| compound | symmetry | system | method | distance from As to its nearest atom (at the core, charge +1) [Å] | Löwdin charge of As (at the core, charge +1) [e] | distance of its best site from the core's centre (charge +1) [Å] | excess Voronoi volume of its best site in the clean core (charge +1) [%] |
|---|---|---|---|---|---|---|---|
| hexagonal SiC | P63mc, hexagonal | As_Si at the C-core 90° Shockley partial in the basal plane, 4H polytype, Burgers vector 1/3⟨1-100⟩, line along ⟨11-20⟩, glide plane (0001), core structure: glide set, with the single-period reconstruction, one defect per 12.3 Å of line | r2SCAN | 1.87 | 1.13 | 1.0 | 2.7 |